orthorhombic Pd4Sr3Sb4 in Immm, neutral native Pd interstitial, supercell size: 33 atoms
functional: r²SCAN
largest shift of a host atom: 0.440 Å

Hf3Ti2In3 in P63/mcm, Mg substituting for In, 16.7% Mg
functional: HSE12
density of states within about 0.4 eV of the Fermi level: 0.734 states/eV per atom